Calculated properties

crystal & case & method & remark & result \\
\hline
cubic Y2O3 & substitutional Sb impurity at the Y site, on the Y site with 6 O neighbours at a mean 2.28 Å, net spin 1 μB at charge -3 and 0 μB at charge -4 & r²SCAN & it has rearranged away from the named sites; one charge is never the lowest (negative U); the same atoms are lower as another defect; this method missed its lab check & (4-/3-) thermodynamic transition level above the valence band edge 4.33 eV; (4-/3-) thermodynamic transition level below the conduction band edge 0.34 eV \\
aqueous conversion of [Cd(C6H5O2)(H2O)4]⁺ (distorted octahedral, singlet, ligand bound by 1 phenolic O and 1 phenolic OH, protonated at coordinated phenolic O) to [Cd(C6H5O2)(H2O)3]⁺ (trigonal bipyramidal, singlet, ligand bound by 1 phenolic O and 1 phenolic OH, protonated at coordinated phenolic O) & balanced by liquid water; ligand, in any protonation state: catecholate & LC-ωPBE-D3(BJ)/SMD//B3LYP-D4 with no outer waters & not checked against measurements & standard Gibbs free energy change at 25 °C 4.7 kJ mol⁻¹ \\